Simulation summary

compound, case, method, remark, substitution energy (against bulk Mo and bulk Ta) [eV]
Mo on Ta's site in amorphous TaN, mean over sites, PBEsol on r2SCAN geometries, not checked against measurements; a learned potential made the glass, 1.15